{"formula": "NaLiCdO2", "sg": "P3m1", "case": "-3% biaxial strain in the (11-20) plane", "xc": "PBEsol", "remark": "doubtful", "mean electronic relative permittivity": 4.462, "long-wavelength refractive index (mean over directions)": 2.112}
{"formula": "BaMnGe", "sg": "P4/nmm, No. 129", "case": "-1% biaxial strain in the (100) plane", "xc": "PBEsol", "remark": "doubtful: this method may have relaxed the cell to another structure than the given one", "lowest optical phonon at the zone centre (negative if imaginary) [cm⁻¹]": 60.80}
{"formula": "NaFe2BiO6", "sg": "R3, No. 146", "xc": "PBEsol+DMFT", "largest lasting moment of a d shell in the paramagnet [μB]": 4.361, "largest instantaneous moment of a d shell [μB]": 4.433}
{"formula": "CaAuSi", "sg": "P4/nmm, No. 129", "xc": "HSE06", "formation energy [eV/atom]": -0.4}
{"formula": "ScYO3", "sg": "P21/m", "xc": "PBEsol", "formation energy [eV/atom]": -3.4}
{"formula": "NaBaIrH6", "sg": "F-43m, No. 216", "xc": "r2SCAN", "static dielectric constant": 9}
{"formula": "Au3VSe4", "sg": "P-43m", "case": "-0.75% biaxial strain in the (110) plane", "xc": "HSE06", "density [g/cm³]": 7.219, "mean distance to the nearest neighbour [Å]": 2.449, "shortest distance from Se to its first shell of neighbours [Å]": 2.389, "longest distance from Se to its first shell of neighbours [Å]": 2.552, "strain normal to the (110) plane [%]": 0.657}
{"formula": "Li2SrPbP2", "sg": "P-3m1, No. 164", "xc": "HSE06", "density [g/cm³]": 4.829, "mean distance to the nearest neighbour [Å]": 2.725, "lattice constant a [Å]": 4.374, "lattice constant c [Å]": 7.691, "mean distance from the P site to its 10 nearest neighbours [Å]": 3.014}
{"formula": "Sr2ZrSnO6", "sg": "Pm", "xc": "PBEsol", "volume [Å³/atom]": 18}
{"formula": "MgScCu2", "sg": "P4/mmm, No. 123", "xc": "r2SCAN", "lattice constant a [Å]": 3.185, "lattice constant c [Å]": 6.403, "density [g/cm³]": 5.020, "mean distance to the nearest neighbour [Å]": 2.761}
{"formula": "CuGaC4N4", "sg": "P-43m, No. 215", "case": "+1.5% uniaxial strain along [111], other dimensions held", "xc": "r2SCAN", "mean distance to the nearest neighbour [Å]": 1.314, "shortest distance from Cu to its first shell of neighbours [Å]": 1.939, "longest distance from Cu to its first shell of neighbours [Å]": 1.942}
{"formula": "YCu3P", "sg": "I4mm, No. 107", "xc": "PET-OMAD-S (machine-learned potential)", "lowest optical phonon at the zone centre (negative if imaginary) [cm⁻¹]": 133.5}
{"formula": "ScZrRuCo", "sg": "P4mm, No. 99", "case": "-1.2% biaxial strain in the (100) plane", "xc": "TPSS", "remark": "doubtful", "mean Fermi velocity [10⁵ m/s]": 3.505}
{"formula": "ordered Zn0.2Cd0.8Se", "sg": "I-4, No. 82", "xc": "PBEsol", "formation energy [eV/atom]": -0.6}
{"formula": "Hg2Ag3", "sg": "C2/m, No. 12", "case": "on the lattice of Au2Ag3", "xc": "MACE-MPA-0 (machine-learned potential)", "remark": "without LO-TO splitting", "highest zone-center phonon [cm-1]": 145}
{"formula": "In2Ga2PAs3", "sg": "Fmm2", "xc": "HSE06", "density [g/cm³]": 5.205, "mean distance to the nearest neighbour [Å]": 2.471, "lattice constant a [Å]": 8.228, "lattice constant b [Å]": 8.252, "lattice constant c [Å]": 11.74, "mean distance from Ga to its 4 nearest neighbours [Å]": 2.465}